Computed values

| compound | system | functional | remark | result |
|---|---|---|---|---|
| non-crystalline In-Ga oxide of metal composition In:Ga = 2:1 | Ga atom (bonded to 4 O; 3.43 Å from the defect) at interstitial H (charge -1; as H on metal; nearest metals Ga at 1.6 Å, In at 2.1 Å, Ga at 3.0 Å, Ga at 3.1 Å and Ga at 3.4 Å) | r²SCAN | not checked against measurements; a learned potential made the glass; usually not the lowest form at this charge; without the cell's charged background, about 0.2 eV higher per unit of positive charge; with the core hole its sign may differ | initial-state Ga 1s binding-energy shift (relative to its element's mean in the defect-free film) 0.11 eV; initial-state Ga 1s binding-energy shift (relative to the same atom without the defect) 0.06 eV |
| amorphous In-Ga-Zn oxide (In:Ga:Zn = 4:1:1) | Ga atom (neighbours O at 1.84, 1.85, 1.85 and 1.88 Å; nearest metal In at 3.06 Å), defect-free, quenched sample 7 | r²SCAN | not checked against measurements; a learned potential made the glass | initial-state Ga 1s binding-energy shift (relative to its element's mean in the defect-free film) 0.13 eV |
| amorphous Ga-Zn oxide (Ga:Zn = 2:1) | Ga atom (bonded to 4 O; to 5 O without the defect; 2.28 Å from the defect) at an O vacancy (charge +2; the missing O was bonded to 2 Ga and 1 Zn; nearest metals Ga at 2.3 Å, Zn at 2.3 Å, Ga at 2.4 Å, Ga at 3.1 Å and Ga at 3.4 Å) | r²SCAN | not checked against measurements; a learned potential made the glass; without the cell's charged background, about 0.2 eV higher per unit of positive charge; with the core hole its sign may differ | initial-state Ga 1s binding-energy shift (relative to its element's mean in the defect-free film) 0.50 eV; initial-state Ga 1s binding-energy shift (relative to the same atom without the defect) 0.59 eV |
| amorphous indium gallium zinc oxide with an atomic ratio of In:Ga:Zn = 1:3:6 | Ga atom (neighbours O at 1.82, 1.88, 1.89 and 1.89 Å; nearest metal Ga at 3.02 Å; 2.87 Å from the defect) at interstitial H (charge +1; as a hydroxyl; nearest metals Ga at 2.4 Å, Ga at 2.5 Å, Zn at 2.6 Å, Zn at 2.7 Å and Ga at 2.9 Å) | r²SCAN | not checked against measurements; a learned potential made the glass; without the cell's charged background, about 0.2 eV higher per unit of positive charge; with the core hole its sign may differ | initial-state Ga 1s binding-energy shift (relative to its element's mean in the defect-free film) 0.20 eV; initial-state Ga 1s binding-energy shift (relative to the same atom without the defect) 0.54 eV |
| non-crystalline Ga-Zn oxide of metal composition Ga:Zn = 5:1 | Ga atom (bonded to 4 O; 3.42 Å from the defect) at an O vacancy (charge 0; the missing O was bonded to 3 Ga; nearest metals Ga at 1.5 Å, Ga at 1.6 Å, Ga at 2.3 Å, Ga at 3.4 Å and Ga at 3.4 Å) | r²SCAN | not checked against measurements; a learned potential made the glass; with the core hole its sign may differ | initial-state Ga 1s binding-energy shift (relative to its element's mean in the defect-free film) 0.08 eV; initial-state Ga 1s binding-energy shift (relative to the same atom without the defect) 0.08 eV |
| amorphous indium gallium zinc oxide with an atomic ratio of In:Ga:Zn = 1:2:1 | Ga atom (bonded to 4 O; 2.52 Å from the defect) at interstitial H (charge +1; as a hydroxyl; nearest metals Ga at 2.5 Å, Ga at 2.5 Å, Zn at 2.9 Å, In at 3.0 Å and In at 4.0 Å) | r²SCAN | not checked against measurements; a learned potential made the glass; includes a lasting rearrangement of the glass; without the cell's charged background, about 0.2 eV higher per unit of positive charge; with the core hole its sign may differ | initial-state Ga 1s binding-energy shift (relative to its element's mean in the defect-free film) 0.13 eV; initial-state Ga 1s binding-energy shift (relative to the same atom without the defect) 0.29 eV |
| amorphous In-Ga oxide (In:Ga = 1:5) | Ga atom (bonded to 5 O; 2.62 Å from the defect) at interstitial H (charge +1; as a hydroxyl; nearest metals Ga at 2.4 Å, Ga at 2.5 Å, Ga at 2.6 Å, Ga at 3.0 Å and Ga at 3.4 Å) | r²SCAN | not checked against measurements; a learned potential made the glass; without the cell's charged background, about 0.2 eV higher per unit of positive charge; with the core hole its sign may differ | initial-state Ga 1s binding-energy shift (relative to its element's mean in the defect-free film) -0.04 eV; initial-state Ga 1s binding-energy shift (relative to the same atom without the defect) 0.21 eV |
| non-crystalline Ga-Zn oxide of metal composition Ga:Zn = 1:2 | Ga atom (bonded to 4 O; 3.34 Å from the defect) at an O vacancy (charge +2; the missing O was bonded to 1 Ga and 2 Zn; nearest metals Zn at 2.1 Å, Zn at 2.1 Å, Ga at 2.5 Å, Zn at 2.9 Å and Zn at 3.3 Å) | r²SCAN | not checked against measurements; a learned potential made the glass; includes a lasting rearrangement of the glass; without the cell's charged background, about 0.2 eV higher per unit of positive charge; with the core hole its sign may differ | initial-state Ga 1s binding-energy shift (relative to its element's mean in the defect-free film) 0.09 eV; initial-state Ga 1s binding-energy shift (relative to the same atom without the defect) 0.02 eV |
| amorphous indium gallium zinc oxide with an atomic ratio of In:Ga:Zn = 3:1:2 | Ga atom (bonded to 4 O; 3.76 Å from the defect) at an O vacancy holding one H (charge -1; as H on metal; the missing O was bonded to 1 In and 3 Zn; nearest metals Zn at 1.7 Å, Zn at 1.9 Å, In at 2.0 Å, Zn at 2.1 Å and Zn at 3.3 Å) | r²SCAN | not checked against measurements; a learned potential made the glass; it may ionize in a larger cell; metals trap two of the electrons, and in HSE06 such forms are almost never as stable as charge +1; without the cell's charged background, about 0.2 eV higher per unit of positive charge; with the core hole its sign may differ | initial-state Ga 1s binding-energy shift (relative to its element's mean in the defect-free film) -0.03 eV; initial-state Ga 1s binding-energy shift (relative to the same atom without the defect) 0.02 eV |
| amorphous indium gallium zinc oxide with an atomic ratio of In:Ga:Zn = 1:4:1 | Ga atom (bonded to 4 O; 3.98 Å from the defect) at interstitial H (charge +1; as a hydroxyl; nearest metals Zn at 2.4 Å, Ga at 2.6 Å, In at 2.7 Å, Ga at 2.9 Å and Ga at 3.3 Å) | r²SCAN | not checked against measurements; a learned potential made the glass; without the cell's charged background, about 0.2 eV higher per unit of positive charge; with the core hole its sign may differ | initial-state Ga 1s binding-energy shift (relative to its element's mean in the defect-free film) 0.07 eV; initial-state Ga 1s binding-energy shift (relative to the same atom without the defect) 0.11 eV |
| amorphous Ga-Zn oxide (Ga:Zn = 1:1) | Ga atom (bonded to 4 O; 3.69 Å from the defect) at an O vacancy holding one H (charge +1; as H on metal; the missing O was bonded to 2 Ga and 1 Zn; nearest metals Ga at 1.8 Å, Zn at 2.0 Å, Ga at 2.8 Å, Ga at 3.5 Å and Ga at 3.6 Å) | r²SCAN | not checked against measurements; a learned potential made the glass; without the cell's charged background, about 0.2 eV higher per unit of positive charge; with the core hole its sign may differ | initial-state Ga 1s binding-energy shift (relative to its element's mean in the defect-free film) -0.12 eV; initial-state Ga 1s binding-energy shift (relative to the same atom without the defect) 0.12 eV |
| amorphous indium gallium zinc oxide with an atomic ratio of In:Ga:Zn = 3:1:1 | Ga atom (bonded to 5 O; 3.99 Å from the defect) at interstitial H (charge +1; as a hydroxyl; nearest metals In at 2.4 Å, Zn at 2.5 Å, Zn at 2.6 Å, In at 2.6 Å and In at 2.6 Å) | r²SCAN | not checked against measurements; a learned potential made the glass; without the cell's charged background, about 0.2 eV higher per unit of positive charge; with the core hole its sign may differ | initial-state Ga 1s binding-energy shift (relative to its element's mean in the defect-free film) 0.11 eV; initial-state Ga 1s binding-energy shift (relative to the same atom without the defect) 0.06 eV |
| amorphous indium gallium zinc oxide with an atomic ratio of In:Ga:Zn = 1:1:2 | Ga atom (bonded to 4 O; 2.67 Å from the defect) at interstitial H (charge +1; as a hydroxyl; nearest metals Ga at 2.5 Å, Zn at 2.6 Å, Ga at 2.7 Å, In at 2.7 Å and In at 2.8 Å) | r²SCAN | not checked against measurements; a learned potential made the glass; includes a lasting rearrangement of the glass; without the cell's charged background, about 0.2 eV higher per unit of positive charge; with the core hole its sign may differ | initial-state Ga 1s binding-energy shift (relative to its element's mean in the defect-free film) -0.08 eV; initial-state Ga 1s binding-energy shift (relative to the same atom without the defect) -0.01 eV |
| amorphous Ga$_{2}$O$_{3}$ (a-Ga$_{2}$O$_{3}$) | Ga atom (bonded to 5 O; 2.48 Å from the defect) at interstitial H (charge +1; as a hydroxyl; nearest metals Ga at 2.5 Å, Ga at 2.5 Å, Ga at 2.8 Å, Ga at 2.9 Å and Ga at 3.2 Å) | r²SCAN | not checked against measurements; a learned potential made the glass; includes a lasting rearrangement of the glass; without the cell's charged background, about 0.2 eV higher per unit of positive charge; with the core hole its sign may differ | initial-state Ga 1s binding-energy shift (relative to its element's mean in the defect-free film) 0.53 eV; initial-state Ga 1s binding-energy shift (relative to the same atom without the defect) 0.10 eV |
| amorphous In-Ga-Zn oxide (In:Ga:Zn = 2:3:1) | Ga atom (with a share of the trapped electrons; neighbours O at 1.86, 1.87 and 1.93 Å; nearest metal Ga at 2.47 Å; 1.64 Å from the defect) at an O vacancy holding one H (charge -1; as H on metal; the missing O was bonded to 1 In, 2 Ga and 1 Zn; nearest metals Ga at 1.6 Å, Ga at 1.8 Å, Zn at 2.5 Å, In at 2.8 Å and Ga at 3.3 Å) | r²SCAN | not checked against measurements; a learned potential made the glass; metals trap two of the electrons, and in HSE06 such forms are almost never as stable as charge +1; without the cell's charged background, about 0.2 eV higher per unit of positive charge; with the core hole its sign may differ | initial-state Ga 1s binding-energy shift (relative to its element's mean in the defect-free film) 0.21 eV; initial-state Ga 1s binding-energy shift (relative to the same atom without the defect) 0.15 eV |
| non-crystalline In-Ga oxide of metal composition In:Ga = 1:1 | Ga atom (with a share of the trapped electrons; neighbours O at 1.84, 1.94, 2.06 and 2.21 Å; nearest metal In at 2.69 Å; 1.7 Å from the defect) at an O vacancy holding one H (charge -1; as H on metal; the missing O was bonded to 3 In and 1 Ga; nearest metals Ga at 1.7 Å, In at 2.0 Å, In at 2.4 Å, In at 2.7 Å and In at 2.9 Å) | r²SCAN | not checked against measurements; a learned potential made the glass; the structure isn't a minimum in HSE06; it may ionize in a larger cell; metals trap two of the electrons, and in HSE06 such forms are almost never as stable as charge +1; without the cell's charged background, about 0.2 eV higher per unit of positive charge; with the core hole its sign may differ | initial-state Ga 1s binding-energy shift (relative to its element's mean in the defect-free film) -0.26 eV; initial-state Ga 1s binding-energy shift (relative to the same atom without the defect) -0.06 eV |
| non-crystalline In-Ga oxide of metal composition In:Ga = 1:2 | Ga atom (bonded to 4 O; 2.51 Å from the defect) at interstitial H (charge +1; as a hydroxyl; nearest metals Ga at 2.4 Å, Ga at 2.5 Å, In at 2.5 Å, Ga at 2.6 Å and In at 2.8 Å) | r²SCAN | not checked against measurements; a learned potential made the glass; without the cell's charged background, about 0.2 eV higher per unit of positive charge; with the core hole its sign may differ | initial-state Ga 1s binding-energy shift (relative to its element's mean in the defect-free film) -0.05 eV; initial-state Ga 1s binding-energy shift (relative to the same atom without the defect) 0.15 eV |
| amorphous indium gallium zinc oxide with an atomic ratio of In:Ga:Zn = 3:2:1 | Ga atom (bonded to 5 O; 2.57 Å from the defect) at an O vacancy (charge 0; the missing O was bonded to 1 In, 1 Ga and 2 Zn; nearest metals In at 1.7 Å, Zn at 1.9 Å, Zn at 2.2 Å, Ga at 2.6 Å and In at 3.6 Å) | r²SCAN | not checked against measurements; a learned potential made the glass; includes a lasting rearrangement of the glass; with the core hole its sign may differ | initial-state Ga 1s binding-energy shift (relative to its element's mean in the defect-free film) 0.55 eV; initial-state Ga 1s binding-energy shift (relative to the same atom without the defect) 0.09 eV |
| low-density a-InGaZnO$_{4}$ (ρ = 5.24 g/cm³) | Ga atom (bonded to 5 O; to 4 O without the defect; 3.96 Å from the defect) at an O vacancy holding two H (charge 0; as two H on metals; the missing O was bonded to 1 In, 1 Ga and 1 Zn; nearest metals Ga at 1.7 Å, Zn at 2.0 Å, In at 2.6 Å, Zn at 3.0 Å and In at 3.6 Å) | r²SCAN | not checked against measurements; a learned potential made the glass; includes a lasting rearrangement of the glass; with the core hole its sign may differ | initial-state Ga 1s binding-energy shift (relative to its element's mean in the defect-free film) 0.55 eV; initial-state Ga 1s binding-energy shift (relative to the same atom without the defect) 0.69 eV |
| amorphous indium gallium zinc oxide with an atomic ratio of In:Ga:Zn = 1:1:4 | Ga atom (bonded to 4 O; to 5 O without the defect; 2.32 Å from the defect) at an O vacancy (charge +2; the missing O was bonded to 1 In, 1 Ga and 2 Zn; nearest metals Zn at 2.1 Å, Zn at 2.3 Å, Ga at 2.3 Å, In at 2.6 Å and Ga at 2.9 Å) | r²SCAN | not checked against measurements; a learned potential made the glass; without the cell's charged background, about 0.2 eV higher per unit of positive charge; with the core hole its sign may differ | initial-state Ga 1s binding-energy shift (relative to its element's mean in the defect-free film) 0.56 eV; initial-state Ga 1s binding-energy shift (relative to the same atom without the defect) 0.30 eV |
| amorphous In-Ga-Zn oxide (In:Ga:Zn = 1:3:2) | Ga atom (bonded to 4 O; 3.56 Å from the defect) at an O vacancy with one H 2.1 Å away (charge -1; as H on metal; the missing O was bonded to 1 In, 1 Ga and 1 Zn; the metals nearest to the vacant site are Zn at 1.5 Å, Ga at 1.6 Å, In at 2.4 Å, Ga at 3.1 Å and Zn at 3.3 Å) | r²SCAN | not checked against measurements; a learned potential made the glass; the structure isn't a minimum in HSE06; metals trap two of the electrons, and in HSE06 such forms are almost never as stable as charge +1; without the cell's charged background, about 0.2 eV higher per unit of positive charge; with the core hole its sign may differ | initial-state Ga 1s binding-energy shift (relative to its element's mean in the defect-free film) 0.17 eV; initial-state Ga 1s binding-energy shift (relative to the same atom without the defect) 0.04 eV |
| amorphous indium gallium zinc oxide with an atomic ratio of In:Ga:Zn = 2:1:2 | Ga atom (neighbours O at 1.83, 1.87 and 1.88 Å; H at 1.58 Å; nearest metal In at 3.04 Å; 1.58 Å from the defect) at an O vacancy holding one H (charge -1; as H on metal; the missing O was bonded to 1 Ga and 3 Zn; nearest metals Zn at 1.7 Å, Ga at 2.1 Å, Zn at 2.5 Å, Zn at 2.8 Å and In at 2.8 Å) | r²SCAN | not checked against measurements; a learned potential made the glass; it may ionize in a larger cell; metals trap two of the electrons, and in HSE06 such forms are almost never as stable as charge +1; without the cell's charged background, about 0.2 eV higher per unit of positive charge; with the core hole its sign may differ | initial-state Ga 1s binding-energy shift (relative to its element's mean in the defect-free film) -0.08 eV; initial-state Ga 1s binding-energy shift (relative to the same atom without the defect) 0.03 eV |
| amorphous indium gallium zinc oxide with an atomic ratio of In:Ga:Zn = 2:1:3 | Ga atom (bonded to 4 O; 3.53 Å from the defect) at an O vacancy (charge +2; the missing O was bonded to 1 Ga and 3 Zn; nearest metals Zn at 2.3 Å, Zn at 2.4 Å, Zn at 2.6 Å, Ga at 3.0 Å and Zn at 3.4 Å) | r²SCAN | not checked against measurements; a learned potential made the glass; without the cell's charged background, about 0.2 eV higher per unit of positive charge; with the core hole its sign may differ | initial-state Ga 1s binding-energy shift (relative to its element's mean in the defect-free film) -0.23 eV; initial-state Ga 1s binding-energy shift (relative to the same atom without the defect) -0.03 eV |